DFT results

[DFT-PBEsol] HgSb4Sn2Zn [I-4], +1.5% shear, axes [110] and [001]: energy relative to the unstrained cell = 0.526 meV/atom, shear stress = 0.355 GPa
[revTPSS] ceria (CeO2), -4.5% (110) biaxial strain: energy relative to the unstrained cell = 54.44 meV/atom, mean in-plane stress, positive in tension = -14.74 GPa
[DFT (LDA)] WMoS3Se [P3m1], +1.2% uniaxial strain along [0001]: energy relative to the unstrained cell = 0.208 meV/atom, uniaxial stress, positive in tension = 0.593 GPa
[DFT-r2SCAN] Zn2SiO4-III [Pnma], +4.5% shear strain between [001] and [010]: energy relative to the unstrained cell = 3.321 meV/atom, shear stress = 1.912 GPa
[DFT-PBEsol] tetragonal LaVO4 [I41/amd], +2% uniaxial strain along [001]: energy relative to the unstrained cell = 4.136 meV/atom, uniaxial stress, positive in tension = 4.460 GPa
[PET-OMat-S (machine-learned potential)] hexagonal Mn3Ge [P63/mmc], -2.4% biaxial strain in the (11-20) plane: energy relative to the unstrained cell = 10.86 meV/atom, mean in-plane stress, positive in tension = -7.221 GPa
[vdW-DF-cx] HfS6Ti2 [P-31m], -1% (0001) biaxial strain: energy relative to the unstrained cell = 2.300 meV/atom, mean in-plane stress, positive in tension = -1.914 GPa
[DFT-r2SCAN] S3Sc2 [C2/m], uniaxial [010] strain of -1.5%: energy relative to the unstrained cell = 1.835 meV/atom, uniaxial stress, positive in tension = -1.847 GPa
[DFT-r2SCAN] CN [Pnnm], ε_biax = -4.5% in the (010) plane, all other strains zero: energy relative to the unstrained cell = 95.64 meV/atom, mean in-plane stress, positive in tension = -60.77 GPa
[DFT-PBEsol] CdMg2O6Zn3 [P3m1], ε_biax = +1.6% in the (10-10) plane, all other strains zero: energy relative to the unstrained cell = 6.080 meV/atom, mean in-plane stress, positive in tension = 5.805 GPa
[PBEsol+D3(BJ)] AgLi2LaP2 [P-3m1], +3% uniaxial strain along [0001]: energy relative to the unstrained cell = 6.412 meV/atom, uniaxial stress, positive in tension = 4.025 GPa
[SOGGA] Al2Cu2S3Se [C2], uniaxial [010] strain of +1%: energy relative to the unstrained cell = 0.317 meV/atom, uniaxial stress, positive in tension = 0.583 GPa
[SCAN] MgZnO2 [P3m1], +2% biaxial strain in the (0001) plane: energy relative to the unstrained cell = 5.558 meV/atom, mean in-plane stress, positive in tension = 3.643 GPa
[rigid-ion Morse (force field)] GeO3Zn [Amm2], +2.4% strain along [010], no Poisson relaxation: energy relative to the unstrained cell = 5.872 meV/atom, uniaxial stress, positive in tension = 5.513 GPa
[DFT-r2SCAN] AsCdSbSr2 [Cmc21], +1.5% (010) biaxial strain: energy relative to the unstrained cell = 3.546 meV/atom, mean in-plane stress, positive in tension = 1.179 GPa
[DFT-r2SCAN] B2Ga5InSb8 [R3m], uniaxial [11-20] strain of -1%: energy relative to the unstrained cell = 0.779 meV/atom, uniaxial stress, positive in tension = -0.935 GPa